We ran r²SCAN on Sr2CaAlO4F (space group Fmmm, No. 69) and found that its avg. Bader vol. (Sr) is 15.6 Å³, its avg. Bader vol. (Ca) is 11.5 Å³, its avg. Bader vol. (Al) is 3.5 Å³, its avg. Bader vol. (O) is 15.4 Å³ and its avg. Bader vol. (F) is 12.5 Å³.
We ran r2SCAN+U on InMoO4 (space group Cmmm) and found that its avg. Bader vol. (In) is 11.3 Å³, its avg. Bader vol. (Mo) is 9.7 Å³ and its avg. Bader vol. (O) is 12.8 Å³.